CoNi4Be5 (R-3m, #166), double counting: fixed, bands: r2scan, kelvin: 600 by r²SCAN+DMFT at 600 K with a fixed double counting, paramagnetic -> DMFT-calculated electronic gap of the paramagnet 0.0 eV, DMFT mass enhancement 1/Z 1.22, electronic specific heat coefficient γ per formula unit from dynamical mean-field theory 5.2 mJ/(mol K²), maximum persistent local moment μ_loc (one Cartesian component, paramagnetic DMFT) 0.06 μB, largest DMFT instantaneous on-site magnetic moment (z component) 1.24 μB